DFT results

With PBEsol, we obtain for MgCo2O3 (#65) an atomic volume of 9.6 Å³ per atom.

Calculations on Y6CAs2S3 (#12) with MACE-MPA-0 (machine-learned potential) yield a bulk modulus B0 of 79 GPa.

With PBEsol, we obtain for IrRu8 (#139) a DOS within ~0.2 eV of EF of 1.028 states/eV per atom.

With LC-ωPBE, we obtain for ZnPb2SnS4 (#12) (remark: doubtful: the step to a band edge, which was taken from another method's bands, may not hold here) a calculated VBM–CBM gap of 4.57 eV.

Calculations on ordered Zr0.5Ti2.5O4 (#65) with PBEsol+DMFT yield a max. long-lived d moment (PM state) of 0.162 μ_B, a highest instantaneous on-site magnetic moment of the d electrons of 1.438 μ_B and a quasiparticle mass renormalization of 1.315.

Calculations on BaFeSeO6 (#5) (all spins aligned parallel) with PBE0 (remark: doubtful) yield a calculated VBM–CBM gap of 4.02 eV.

With r2SCAN, we obtain for Mn2Fe5Zn (#139) (remark: doubtful: it relaxed to a cell whose proportions differ from the given one's by over 8%) a bulk modulus B0 of 131 GPa.

Calculations on AgAlSiTe4 (#82) (+2.4% axial strain in the [001] direction) with B1WC yield a calculated VBM–CBM gap of 1.85 eV.

With r²SCAN+SOC, we obtain for Nb2VAu2 (#139) a DOS within ~0.2 eV of EF of 0.740 states/eV per atom.

Calculations on PbNi2F6 (P-31m) with MS-PBEl yield a net magnetization of 0.44 μ_B/atom.

With r2SCAN, we obtain for ordered ReCoPdGa0.5Al0.5 (#115) a net magnetization of 0.60 μ_B/atom.

With LDA, we obtain for PuGe3 (Pm-3m) (remark: not the ground state) a bulk modulus B0 of 99 GPa.

Calculations on BaLa2Se3 (#164) with PBEsol (remark: without LO-TO splitting) yield a maximum zone-center phonon frequency (no LO-TO splitting) of 183 cm-1.

In experiments on Y2Si2O7 (phase not stated), the refractive index is 1.731 (at 589 nm, least principal value). With HSE06+BSE, we obtain for β-Y2Si2O7 (C2/m) a binding energy Eb of the lowest-energy direct exciton of 0.860 eV and a 589 nm refractive index with excitonic contributions included of 1.801.

With r²SCAN+D3(BJ), we obtain for ordered Ga0.875Al0.125Te0.25Se0.75 (#156) (-1% axial strain in the [1-100] direction) a conduction-band effective mass of 0.43 mₑ.

With MACE-MPA-0 (machine-learned potential), we obtain for Ba2ScBiNb2O9 (#65) a lowest optical phonon frequency at Γ (imaginary shown as negative) of -153.8 cm-1.

With OFR2, we obtain for Y2Cu2Se (#187) an atomic volume of 20.9 Å³ per atom.

Calculations on PuRuB4 (#65) with LDA (remark: not the ground state) yield a net magnetization of 0.73 μ_B/atom.

Calculations on NiAuAgIn2 (#156) (-3% axial strain in the [11-20] direction) with PBEsol yield a DOS within ~0.2 eV of EF of 0.465 states/eV per atom, a strain energy Es of 1.356 meV atom⁻¹ and an axial stress under uniaxial loading (tensile positive) of -0.509 GPa.

With HSE06, we obtain for CdZrN2 (#156) a conduction-band effective mass of 0.29 mₑ.

With TM, we obtain for NiAgPd2In2 (#156) (biaxially strained by -1% in the (11-20) plane) a DOS within ~0.2 eV of EF of 0.446 states/eV per atom.

With MACE-MPA-0 (machine-learned potential), we obtain for NiPd3Te6 (#160) a bulk modulus B0 of 38 GPa.

With HSE06+D3, we obtain for CH3Cl (#36) a conduction-band effective mass of 0.81 mₑ.

Calculations on Co3Cu3Sn2 (#6) with BEEF-vdW (remark: doubtful: it includes the strain energy of another functional's geometry) yield a heat of formation of 0.12 eV atom⁻¹.

Calculations on Pt4CuZn3 (#139) with r2SCAN yield an a-axis length of 4.016 angstrom, a length of lattice vector c of 13.90 angstrom, a calculated density of 15.40 g/cm^3 and a mean distance to the closest neighbouring atom of 2.652 angstrom.

With SCAN, we obtain for SbAl2B2As5 (R3m) a DOS within ~0.2 eV of EF of 0.374 states/eV per atom.

With r2SCAN, we obtain for Cr5Ge3C (#193) (-2.4% axial strain in the [0001] direction) a calculated VBM–CBM gap of 0.00 eV.

With r2SCAN, we obtain for Sr3In2O5Se (#123) a bulk modulus B0 of 87 GPa.

Calculations on WAs (Pnma) with LDA yield a calculated VBM–CBM gap of 0.00 eV.

With vdW-DF-cx, we obtain for Ba4Bi2S (#139) (remark: without LO-TO splitting) a maximum zone-center phonon frequency (no LO-TO splitting) of 287 cm-1.

Calculations on La2FeAlSe6 (#225) with r2SCAN yield a DOS within ~0.2 eV of EF of 0.332 states/eV per atom and a largest local magnetic moment (spin contribution) of 3.611 μ_B.

Calculations on Ba3RuO6 (C2/m) with LDA yield a calculated VBM–CBM gap of 0.00 eV.